Computed values

We ran harmonic transition-state theory on rev-vdW-DF2 on the elementary step *CH2CC → *CHCC + *H over Sc/Si-terminated ScSi(010) (lattice parameters ordered c < a < b) (remark: this method missed its lab check on barriers; the program warned about an electronic state) and found that its log10 of the reverse rate coefficient in s⁻¹ per surface site at 300 °C, for unit coverages of the reacting species is 4.1.
When the reaction Ru(CH2CHCHCH2)(PhEt)* + O* → Ru(cyclo[C(CH2CH2)CHCHCHCHCH])(CH2CHCHCH2)* + OH* on Ru(10-15) (PhEt: ethylbenzene) is calculated with harmonic transition-state theory on optB88-vdW//rev-vdW-DF2 (remark: the same calculation in rev-vdW-DF2 missed its lab check on barriers; a bond is so stretched that an adsorbate may be little more than its pieces; only an estimate, as no saddle converged; further bonds break past the saddle), the log10 of the reverse rate coefficient in s⁻¹ per surface site at 300 °C, for unit coverages of the reacting species is -9.8.
When the reaction MoO2Br2* → MoO2Br* + Br* on Si-terminated tetragonal MoSi2(112) precovered with 12.1 O per nm² (1.24 nm² cell) is calculated with harmonic transition-state theory on rev-vdW-DF2 (remark: this method missed its lab check on clean surfaces' barriers; the surface itself rearranges; the layer has a lower arrangement that the search missed; the layer rearranges into a higher form than its reference, and a lower one may exist; may include a further rebuilding of the surface), the log10 of the reverse rate coefficient in s⁻¹ per surface site at 300 °C, for unit coverages of the reacting species is -4.6.
When *CH2OH → *CH2 + *OH on the Si-terminated (112) facet of tetragonal-phase WSi2 is calculated with harmonic transition-state theory on RPBE//rev-vdW-DF2 (remark: the surface itself rearranges), the log10 of the reverse rate coefficient in s⁻¹ per surface site at 300 °C, for unit coverages of the reacting species is -8.6.